Computed values

When ScWV$_4$ intermetallic (space group F$\bar{4}$3m) is calculated with HSE12, the atomic volume is 14.8 Å3/atom.